Simulation summary

formula  symmetry  case  functional  remark  result
beta-SiC  -  Pt$_{\mathrm{Si}}$ defect, 3C polytype, charge +1, spin 1/2, about C1 symmetry, nucleus: C with 4 Si at 1.88 to 1.89 Å, 4.76 Å from the atom with the most spin, mean of 2 alike  DFT-HSE06  -  isotropic ¹³C hyperfine coupling a 16.6 MHz; axial ¹³C hyperfine coupling b (A∥ = a + 2b) 2.86 MHz; net spin on the atom (in its Voronoi cell) 0.027 electrons; net s spin on the atom (in its PAW sphere) 0.003 electrons; net p spin on the atom (in its PAW sphere) 0.015 electrons
diamond (C)  -  Y$_{\mathrm{C}}$ defect, charge +2, spin 3/2, about C3v symmetry, nucleus: C with 4 C at 1.52 to 1.54 Å, 3.57 Å from the atom with the most spin, mean of 6 alike  r2SCAN on HSE06 geometries  the ground state is unsure; in a test radical the isotropic part was over 25% off the all-electron value  isotropic ¹³C hyperfine coupling a 5.25 MHz; axial ¹³C hyperfine coupling b (A∥ = a + 2b) 0.89 MHz
h-BN  P6$_{3}$/mmc  Be$_{\mathrm{B}}$–C$_{\mathrm{N}}$, at the measured lattice, charge +1, spin 1/2, about Cs symmetry, nucleus: C with 2 B at 1.53 Å and 1 Be at 1.75 Å, part of the defect, 2.59 Å from the atom with the most spin  r2SCAN on HSE06 geometries  in a test radical the isotropic part was over 25% off the all-electron value  isotropic ¹³C hyperfine coupling a 16.2 MHz; axial ¹³C hyperfine coupling b (A∥ = a + 2b) -42.7 MHz
beta-Ga$_{2}$O$_{3}$  C2/m  C$_{\mathrm{i}}$ defect, charge +1, spin 1/2, about C1 symmetry, nucleus: C with 2 O at 1.34 to 1.40 Å and 1 Ga at 1.89 Å, part of the defect and with the most spin  PBEsol on HSE06 geometries  this charge is never the stable one  isotropic ¹³C hyperfine coupling a 76.9 MHz; axial ¹³C hyperfine coupling b (A∥ = a + 2b) 64.7 MHz; net spin on the atom (in its Voronoi cell) 0.580 electrons
alpha-Al2O3  R-3c  C on Al's site next to Si on Al's site, charge +1, spin 1/2, about C3 symmetry, nucleus: C with 3 O at 1.39 Å, part of the defect and with the most spin  DFT-HSE06  -  isotropic ¹³C hyperfine coupling a 384 MHz; axial ¹³C hyperfine coupling b (A∥ = a + 2b) 80.2 MHz; net spin on the atom (in its Voronoi cell) 0.677 electrons; net s spin on the atom (in its PAW sphere) 0.063 electrons; net p spin on the atom (in its PAW sphere) 0.399 electrons
m-ZrO$_{2}$  -  C$_{\mathrm{O}}$–F$_{\mathrm{O}}$, charge 0, spin 1/2, on the O site with 4 Zr at a mean 2.21 Å and the O site with 3 Zr at a mean 2.09 Å, about C1 symmetry, nucleus: C with 4 Zr at 2.20 to 2.27 Å, part of the defect and with the most spin  PBEsol on HSE06 geometries  this charge is never the stable one  isotropic ¹³C hyperfine coupling a 28.5 MHz; axial ¹³C hyperfine coupling b (A∥ = a + 2b) 51.6 MHz; net spin on the atom (in its Voronoi cell) 0.621 electrons
alpha-quartz SiO$_{2}$  -  C$_{\mathrm{O}}$–K$_{\mathrm{i}}$, charge 0, spin 1/2, about C1 symmetry, nucleus: C with 3 Si at 1.82 to 1.84 Å, part of the defect and with the most spin  PBEsol on HSE06 geometries  -  isotropic ¹³C hyperfine coupling a 50.6 MHz; axial ¹³C hyperfine coupling b (A∥ = a + 2b) 64.6 MHz; net spin on the atom (in its Voronoi cell) 0.770 electrons